formula, symmetry, case, measured, theory, remark, result
MgAgInSe2S, Cm, -, -, DFT (r2SCAN), -, aggregate shear-wave velocity V_S 1.813 km s⁻¹; Debye temperature from elastic constants 204.9 K
BaRh2Zn, R-3m, "(11-20) slab, film 8.8 angstroms in thickness", -, DFT (PBEsol), -, specific surface energy 1.22 J m⁻²
Ca2PbSnO6, -, "slab model of the (010) surface, ~12 Å thick, indexed on the ordered crystal's axes", -, vdW-DF2, -, ionization potential (IP) 6.36 eV
Sr2CuO3, Immm, -, -, DFT (r2SCAN), -, density of states N(E) averaged over approximately E_F ± 0.4 eV 0.121 states/eV per atom
In2Po5, C2/m, "two-dimensional crystal, 1 layer thick", -, DFT-LDA, -, formation energy -0.03 eV atom⁻¹
V2Rh3, Immm, "(010) surface, 5.4 Å film", -, DFT (r2SCAN), doubtful: it includes the strain energy of another functional's geometry, specific surface energy 2.73 J m⁻²
In3GaSbAs3, Pm, -, -, PET-MAD-S 1.6 (machine-learned potential), -, aggregate shear-wave velocity V_S 1.918 km s⁻¹; Debye temperature from elastic constants 204.0 K
α-CaF2, -, "(311) slab, film 6.5 angstroms in thickness", "CaF2 (Fm-3m): ionisation energy 11.96 eV (printed as work function, counted from valence band top)", DFT (PBEsol), -, ionization potential (IP) 8.08 eV